Within DD-r²SCAN, diffusion of oxygen-site chlorine via oxygen vacancies in θ-Al2O3 (path: the lowest for long-range travel along one line, charge +1) (remark: a rival form or path lies close; not checked against measurements) is found to have a minimum eigenvalue of ΔPij = Pij(saddle) − ⟨Pij(ground state)⟩, averaged over orientations, P being the elastic dipole tensor (positive for expansion) of -10.5 eV, a middle eigenvalue of ΔP = P_saddle − ⟨P_ground state⟩, with ⟨ ⟩ the average over orientations (positive for lattice expansion) of 8.1 eV and a highest principal value of the activation elastic dipole tensor (saddle point minus orientation-averaged ground state, positive for expansion) of 13.2 eV.
Within HSE06, interstitial ruthenium diffusion in ZrSiO4 (space group I41/amd, tetragonal) (path: the lowest for long-range travel, charge +1) (remark: a change of spin could lower the barrier; a rival form or path lies close; the supercell may bias an open shell's anisotropy; not checked against measurements) is found to have a minimum eigenvalue of ΔPij = Pij(saddle) − ⟨Pij(ground state)⟩, averaged over orientations, P being the elastic dipole tensor (positive for expansion) of -2.2 eV, a middle eigenvalue of ΔP = P_saddle − ⟨P_ground state⟩, with ⟨ ⟩ the average over orientations (positive for lattice expansion) of 4.1 eV and a highest principal value of the activation elastic dipole tensor (saddle point minus orientation-averaged ground state, positive for expansion) of 5.3 eV.
Interstitial ruthenium diffusion in zinc-blende BAs (path: the lowest for long-range travel, charge 0) was studied in HSE06 (remark: not checked against measurements), where its minimum eigenvalue of ΔPij = Pij(saddle) − ⟨Pij(ground state)⟩, averaged over orientations, P being the elastic dipole tensor (positive for expansion) equals -2.7 eV, its middle eigenvalue of ΔP = P_saddle − ⟨P_ground state⟩, with ⟨ ⟩ the average over orientations (positive for lattice expansion) equals 4.9 eV and its highest principal value of the activation elastic dipole tensor (saddle point minus orientation-averaged ground state, positive for expansion) equals 12.4 eV.
Interstitial palladium diffusion in hexagonal GeO2 (path: the lowest for long-range travel along one line, charge 0) was studied in r2SCAN (remark: a rival form or path lies close; not checked against measurements), where its minimum eigenvalue of ΔPij = Pij(saddle) − ⟨Pij(ground state)⟩, averaged over orientations, P being the elastic dipole tensor (positive for expansion) equals -5.0 eV, its middle eigenvalue of ΔP = P_saddle − ⟨P_ground state⟩, with ⟨ ⟩ the average over orientations (positive for lattice expansion) equals 2.2 eV and its highest principal value of the activation elastic dipole tensor (saddle point minus orientation-averaged ground state, positive for expansion) equals 3.2 eV.
Co migration by the interstitial mechanism in monoclinic ZrO2 (space group P21/c) (path: the lowest for long-range travel along one line, charge +2) was studied in PBEsol (remark: a change of spin could lower the barrier; a rival form or path lies close; the supercell may bias an open shell's anisotropy; not checked against measurements), where its minimum eigenvalue of ΔPij = Pij(saddle) − ⟨Pij(ground state)⟩, averaged over orientations, P being the elastic dipole tensor (positive for expansion) equals 2.9 eV, its middle eigenvalue of ΔP = P_saddle − ⟨P_ground state⟩, with ⟨ ⟩ the average over orientations (positive for lattice expansion) equals 4.4 eV and its highest principal value of the activation elastic dipole tensor (saddle point minus orientation-averaged ground state, positive for expansion) equals 14.0 eV.
Interstitial iron diffusion in sinoite (Si2N2O) (path: the lowest for long-range travel along one line, charge +2) was studied in HSE06 (remark: the supercell may bias an open shell's anisotropy; not checked against measurements), where its minimum eigenvalue of ΔPij = Pij(saddle) − ⟨Pij(ground state)⟩, averaged over orientations, P being the elastic dipole tensor (positive for expansion) equals 2.8 eV, its middle eigenvalue of ΔP = P_saddle − ⟨P_ground state⟩, with ⟨ ⟩ the average over orientations (positive for lattice expansion) equals 7.1 eV and its highest principal value of the activation elastic dipole tensor (saddle point minus orientation-averaged ground state, positive for expansion) equals 13.6 eV.
Within r2SCAN, interstitial iron diffusion in zinc-blende SiC (path: the lowest for long-range travel, charge +2) (remark: a change of spin could lower the barrier; not checked against measurements) is found to have a minimum eigenvalue of ΔPij = Pij(saddle) − ⟨Pij(ground state)⟩, averaged over orientations, P being the elastic dipole tensor (positive for expansion) of -0.3 eV, a middle eigenvalue of ΔP = P_saddle − ⟨P_ground state⟩, with ⟨ ⟩ the average over orientations (positive for lattice expansion) of 11.3 eV and a highest principal value of the activation elastic dipole tensor (saddle point minus orientation-averaged ground state, positive for expansion) of 23.4 eV.